Simulation summary

## La2NiGa4Sn2 in I4/mmm
DFT-r2SCAN results
hyperbolic spectral bandwidth Δ(ħω): 0.00 eV
average interband contribution to Im(ε) in the 800–2500 nm range: 50

## Pd-Zn compound PdZn3 in I4/mmm
DFT-r2SCAN results
shear modulus μ: 39.0 GPa
modulus of elasticity: 106 GPa
ν: 0.37
ρ_calc: 9.07 g/cc
incompressibility K: 132 GPa
universal anisotropic index: 3.0